With hybrid DFT (HSE06), we obtain for WTi5 [P6/mmm, No. 191] (remark: doubtful: it includes the strain energy of another functional's geometry) an energy of formation of 0.08 eV per atom. With rVV10, we obtain for WTiMoS6 [P3m1] a volume of 18.8 Å³ per atom. With DFT-PBEsol, we obtain for VMo5Ge2 [P-4m2] a volume of 14.5 Å³ per atom. Calculations on Mg4PdCu3 [P4/mmm] with hybrid DFT (HSE06) yield a lowest optical phonon at the zone centre (negative if imaginary) of 57.42 cm⁻¹. With SevenNet-l3i5 (machine-learned potential), we obtain for Bi4SeTe5 [Imm2, No. 44] a volume of 33.5 Å³ per atom. Calculations on CaNi2Sb2 [P4/nmm] with PET-OMat-S (machine-learned potential) (remark: without LO-TO splitting) yield a top optical phonon of 225 cm⁻¹. With MS0, we obtain for PbY2C [P63/mmc, No. 194] an energy of formation of -0.62 eV per atom. Calculations on PdKF3 [Pm-3m, No. 221] with DFT (r2SCAN) yield a volume of 15.2 Å³ per atom. With DFT-PBEsol, we obtain for PbSnCdMgS4 [I-4, No. 82] a volume of 28.4 Å³ per atom. With DFT (r2SCAN), we obtain for ZnCo2Sc3 [P4/mmm, No. 123] a volume of 16.6 Å³ per atom. Calculations on Ni5Co4Fe3 [Pmm2, No. 25] with PET-OMat-S (machine-learned potential) yield a lowest optical phonon at the zone centre (negative if imaginary) of 113.9 cm⁻¹. Calculations on Cs2KHTe2O8 [C2/m] with DD-r²SCANH+SOC yield a computed band gap of 7.36 eV. Calculations on HfZnGa2 [P4/mmm] with hybrid DFT (HSE06) yield a computed band gap of 0.00 eV. Calculations on ZnNi2Mn [R-3m, No. 166] (in the unit cell of MnIr2Zn) with DFT (r2SCAN) yield a net moment of 0.04 μB per atom. Calculations on Au2CoSn [F-43m] with optB88-vdW+SOC (remark: doubtful: it includes the strain energy of another functional's geometry) yield an energy relative to the P4/mmm structure of -11.64 meV/atom. With hybrid DFT (HSE06), we obtain for Al2SSe2 [I41md, No. 109] (uniaxially strained by -1.2% along [110]) a lattice constant a of 6.967 Å, a lattice constant c of 11.27 Å, a density of 2.964 g/cm³, a mean distance to the nearest neighbour of 2.286 Å, a shortest distance from S to its first shell of neighbours of 2.203 Å and a longest distance from S to its first shell of neighbours of 2.203 Å.